Calculated properties

ordered Ga0.5Al0.5Te (space group P-6m2) by rVV10 → C33 32.23 GPa, C44 8.85 GPa, Poisson's ratio (Voigt–Reuss–Hill average) 0.259
Sn2S2SeTe (space group P3m1) by rVV10 → bulk modulus B_0 34 GPa
CuGa3Sb2Se2 (space group P-4m2), on the lattice of CuGa3As2Se2 by HSE06 → computed lowest direct band-gap energy E_dir 0.701 eV
Hf3TiN (space group Pm-3m) by rSCAN → density of states within about 0.2 eV of the Fermi energy 0.934 states/eV per atom
W3VC4 (space group Cmm2) by PBEsol+DMFT → largest long-lived d-shell local moment in the paramagnetic state 0.111 μB, max. instantaneous d moment 1.735 μB, effective mass enhancement 1.052
ZrHf2CuN (space group P4/mmm) by PET-OMAD-S (machine-learned potential) → softest optical mode frequency at q = 0 (negative if unstable) 99.82 1/cm
HfTiPd (space group P4/nmm) by PBEsol → volume per atom 17.2 A^3/atom
AgCu2PS4 (space group Pmn21), +1.6% uniaxial strain along [010] by PBEsol → volume per atom 18.0 A^3/atom